DFT results

With r2SCAN+rVV10, we obtain for Cd2AlSbSe2 [R3m] a ΔEf of -0.58 eV/atom.

Calculations on alarsite (AlAsO4) with HSE yield a calculated minimum direct energy gap of 6.35 eV.

With r2SCAN, Reuss's bound at 300 K, we obtain for WCoB [Pnma] a Reuss bulk modulus KR at 300 K (r2SCAN) of 344.9 GPa.

With r²SCAN, we obtain for BeCrN2 [R3m] a modulus of elasticity in shear of 199 GPa and a Young's modulus of elasticity of 487 GPa.

Calculations on Ca2La4Ni3N6 [I4mm] with r²SCAN yield a ΔEf of -1.11 eV/atom.

With r²SCAN, we obtain for YCoHfN3 [C2/m] a crystal density of 8.98 g/cm3, an E_hull (compound itself excluded from the hull) of 39 meV per atom, a cohesive energy of the solid of 6.28 eV/atom and a total density of states (TDOS) at EF of 0.16 per eV per atom.

Calculations on NpPd2Sb [P63/mmc] with r2SCAN+rVV10 yield a crystal density of 11.43 g/cm3, an E_hull (compound itself excluded from the hull) of 51 meV per atom, a cohesive energy of the solid of 4.88 eV/atom and a total density of states (TDOS) at EF of 0.51 per eV per atom.

With HSE, we obtain for Li4Mn3Cr(PO4)4 [Pm] a calculated bandgap of 3.75 eV.

Calculations on HfBe2B10 [Cmce] with r²SCAN yield a ΔEf of 0.02 eV/atom.

Calculations on BiGe4Te5 [Immm] with r2SCAN+rVV10 yield a ΔEf of 0.00 eV/atom.

Calculations on NiTa2NbN4 [Pnnm] with r²SCAN yield a V/N of 10.3 A^3/atom.

With r²SCAN, we obtain for YMn2Co3 [P6/mmm] a net magnetization of 1.84 μB/atom.

Calculations on InGaV2O6 [P-3m1] with r2SCAN+U (remark: the magnetic order is undecided) yield a net magnetization of 0.00 μB/atom.

With HSE, we obtain for Ag3B7O13Br [F-43c] a calculated bandgap of 1.41 eV.

With r2SCAN+rVV10, we obtain for TiAgAu2P5 [P21/m] a crystal density of 6.53 g/cm3, an E_hull (compound itself excluded from the hull) of 147 meV per atom, a cohesive energy of the solid of 3.95 eV/atom and a total density of states (TDOS) at EF of 0.17 per eV per atom.

Calculations on Tl2RaGeTe4 [P2_1/c] with r²SCAN yield a ΔEf of -0.70 eV/atom.